Calculated properties

At the Meep, on r2SCAN level, Ta2W3Si10 (I4/mmm, tetragonal) shows an extinction ratio of the wire grid at 365 nm of 57.0 dB.